We ran r²SCAN on filled skutterudite LaCo₄P₁₂ and found that its net spin moment is 0.00 μ_B/atom.

We ran r²SCAN on TaNbC (Pmc21) and found that its net spin moment is 0.00 μ_B/atom.

We ran r²SCAN on MnSiTe3 (P-31c) and found that its net spin moment is 0.80 μ_B/atom.

We ran r²SCAN+rVV10 on tetragonal Li₂ZnSnSe₄ (I4̄) and found that its net spin moment is 0.00 μ_B/atom.

We ran r²SCAN+rVV10 on monoclinic CdZn₂Be₂S₅ (C2) and found that its net spin moment is 0.00 μ_B/atom.

When cubic Sc₃Ni₂Zn (Fd3̄m) is calculated with r²SCAN, the net spin moment is 0.00 μ_B/atom.

We ran r²SCAN on trigonal La₃SmNi₄ (P3m1) (remark: 4f moments left out) and found that its net spin moment is 0.00 μ_B/atom.

When monoclinic HfTe₃ (hafnium tritelluride) (P2₁/m) is calculated with r²SCAN+D4, the net spin moment is 0.00 μ_B/atom.

We ran r²SCAN+rVV10 on tetragonal Sc₂Zr₈O₁₉ (P4̄m2) and found that its net spin moment is 0.00 μ_B/atom.

We ran r²SCAN+rVV10 on tetragonal LiCa₃MnMo₃O₁₆ (P4̄) and found that its net spin moment is 0.00 μ_B/atom.

We ran r²SCAN on orthorhombic RbGaC₉Te₂ (Fmmm) and found that its net spin moment is 0.00 μ_B/atom.

We ran r²SCAN on monoclinic Pt₃Si and found that its net spin moment is 0.00 μ_B/atom.

When rhombohedral TaSeS (R3m) is calculated with r²SCAN+rVV10 (remark: the magnetic order is undecided), the net spin moment is 0.24 μ_B/atom.

When tetragonal Tl₄WO₅ (I4) is calculated with r²SCAN, the net spin moment is 0.00 μ_B/atom.

We ran r²SCAN on monoclinic Ni₆Ge₃Sb (C2) and found that its net spin moment is 0.00 μ_B/atom.

When rhombohedral Hf₂Nb₂C₃As₂ (R3̄m) is calculated with r²SCAN, the net spin moment is 0.00 μ_B/atom.